Compound  System  Theory  Remark  Result
cleavage of the Si–Ge bond by HF in water for the SiH2(OH)-GeH3 cluster model of SiGe  3 further explicit waters, etchant at 1 mol/L, associative path  LC-ωPBE-D3(BJ)/SMD//B3LYP-D4  this method missed its lab check  Gibbs energy of the reactant complex relative to the separated reactants (25 °C) 19.7 kJ/mol; Gibbs energy of the first intermediate relative to the separated reactants (adduct, 25 °C) 55.3 kJ/mol; Gibbs energy of the second transition state relative to the separated reactants (Si-Ge breaks, 25 °C) 81.9 kJ/mol; Gibbs energy of the second intermediate relative to the separated reactants (with the bond broken and a new group on the center, 25 °C) 71.6 kJ/mol; Gibbs energy of the product complex relative to the separated reactants (25 °C) -79.1 kJ/mol
layered hexagonal Al0.67Sc0.33N (layers constrained to be planar) doped with 18.8% Mg on the cation sublattice and charge-compensated by 6.25% vacancies on the N sublattice  stress-free, one quasi-random Al23Sc16Mg9N45 cell  HSE06 on r2SCAN+rVV10 geometries  this method missed its lab check  calculated band gap (counting any defect levels) 1.68 eV
wurtzite MgO with 12 Be for Mg in 16 formula units  lowest arrangement found, stress-free, space group Pmn21  HSE06 on r2SCAN+rVV10 geometries  not checked against measurements; the wurtzite cell's phonons weren't tested  calculated band gap 7.75 eV
bare amorphous InGaZnO4  etch step CH2F2(g) → CH2F (on 1 O) + F (on 2 Zn) (CH2F2 breaking its C-F bond), 1.16 nm² cell  transition-state theory on RPBE//r2SCAN+rVV10  not checked against measurements; one patch of a glass that a learned potential made  log10 of the rate of crossing the barrier in s⁻¹ (from the gas at 1 Torr, per free site, 25 °C) -20.0; log10 of the rate of crossing the barrier in s⁻¹ (from the gas at 1 Torr, per free site, 250 °C) -10.7; log10 of the rate of crossing the barrier in s⁻¹ (from the gas at 1 Torr, per free site, 600 °C) -5.5
Ti(NH3)Cl3 adsorbed on the N/Ti-terminated TiN(100) surface  -  RPBE//rev-vdW-DF2  the same calculation in rev-vdW-DF2 missed its lab check  formation energy (against Ti(s), HCl(g), NH3(g) and H2(g)) -5.19 eV
Si(100)-(2×1), with one F on each dimer atom  etch step (*Si)CF3 + HF(g) → *SiF + CHF3(g) (HF breaking the last C-Si back bond; once the site has reacted with 2 F2; C in place of the reacting Si atom), 1.18 nm² cell  rev-vdW-DF2//r2SCAN+rVV10  not checked against measurements  adsorption energy before reaction (negative if bound) -0.29 eV
cyclo[CH2CHCHCHCHCH](ad) → C6H6(ad) + H(ad) on cobalt (0001)  -  r2SCAN+rVV10//rev-vdW-DF2  not checked against measurements  reaction energy (each species adsorbed separately) -0.58 eV
the gas-phase reaction AlMe2(tBu) → AlHMe2 + Me2C=CH2  -  transition-state theory on PBE0-D3(BJ)  not checked against measurements  log10 of the high-pressure rate constant in s⁻¹ (200 °C) -1.4; log10 of the high-pressure rate constant in s⁻¹ (300 °C) 1.0; log10 of the high-pressure rate constant in s⁻¹ (400 °C) 2.7